Ba2SbVO6 [P4/mmm] by DFT (LDA) => average DOS within approximately ±0.2 eV of the Fermi level 0.296 states/eV per atom, spin polarization P close to the Fermi level 68.37 %, maximum atom-resolved spin moment 1.122 μB
B2 GaNi [Pm-3m] by vdW-DF2 => average DOS within approximately ±0.2 eV of the Fermi level 0.537 states/eV per atom, Fermi velocity averaged over the Fermi surface 5.969 10⁵ m/s
GaBAsSb [P3m1] by DFT (PBEsol) => average DOS within approximately ±0.2 eV of the Fermi level 0.397 states/eV per atom, Fermi velocity averaged over the Fermi surface 8.454 10⁵ m/s, C11 121.8 GPa, C12 57.43 GPa, C13 35.86 GPa, C33 102.9 GPa
TiCu4Co3 [P3m1] by DFT (PBE) => average DOS within approximately ±0.2 eV of the Fermi level 0.663 states/eV per atom, spin polarization P close to the Fermi level -38.08 %, maximum atom-resolved spin moment 1.638 μB
Al2Sn [Immm] by WC => average DOS within approximately ±0.2 eV of the Fermi level 0.452 states/eV per atom, Fermi velocity averaged over the Fermi surface 13.88 10⁵ m/s
NiCoGe2 [Pmn21], (001) in-plane biaxial strain of +2% by DFT (PBEsol) => average DOS within approximately ±0.2 eV of the Fermi level 0.434 states/eV per atom
InGaSeTe [P4/mmm] by DFT (r2SCAN) => average DOS within approximately ±0.2 eV of the Fermi level 0.315 states/eV per atom, Fermi velocity averaged over the Fermi surface 9.470 10⁵ m/s
bcc In by AM05 => average DOS within approximately ±0.2 eV of the Fermi level 0.469 states/eV per atom, Fermi velocity averaged over the Fermi surface 14.97 10⁵ m/s, C11 41.38 GPa, C12 44.05 GPa, C44 11.77 GPa